Simulation summary

A neutral Ta-on-Hf antisite in a sheet of HfZrTaSe6 (36-atom cell) was studied in GGA-PBEsol, where its work function equals 5.09 eV.
Within GGA-PBEsol, a substitutional Zr impurity at the Hf site (ZrHf) (site 2 of 3) in Hf₅TiC₂N₄ (space group C2/m) (doped with 20% zirconium) is found to have a density of states within about 0.4 eV of the Fermi level of 0.281 states/eV per atom.